First-principles data

Compound & Case & Method & Remark & out-of-plane IR intensity per cell [km/mol] \\
\hline
α-cristobalite SiO2(101) with 2.4 OSiMe3 and 2.4 OH per nm² & band of the rock of CH3 bonded to Si (mixed with the antisymmetric Si-C stretch of CH3 bonded to Si; the 3rd highest in wavenumber of 3 such; 2 modes per cell) at the reacting site after the step O-H* + SiMe3(NMe2) → O-SiMe3* + HNMe2, 1.6 nm² cell & r2SCAN+rVV10 & not checked against measurements; one of several forms of this termination; the product may have lower forms; less sure, as it couples to atoms that were held & 0.3 \\